Calculated properties

Crystal; Symmetry; System; Theory; Remark; Result
Y3Ag2In; P4/mmm; -; HSE; doubtful: it includes the strain energy of another functional's geometry; formation energy -0.45 eV/atom
Al3ZnNi4; P4/mmm; -; OFR2; -; calculated band gap 0.00 eV
InGaAl2AsPSb2; P1; -; r²SCANh; -; volume 26.4 Å³/atom
Mg5CaGe2O2; Imm2; -; MACE-MPA-0 (machine-learned potential); -; volume 16.7 Å³/atom
ZnTiZr4; P4/mmm; -; WC; -; density of states within about 0.2 eV of the Fermi level 1.307 states/eV per atom
Rh6BaSi4; P-6m2; -; SOGGA; -; volume 14.7 Å³/atom
SnPd8Ge; C2/m; -; SCAN+rVV10; -; formation energy -0.30 eV/atom
Y2SrP; R-3m; on the lattice of CaY2P; HSE; -; calculated band gap 0.00 eV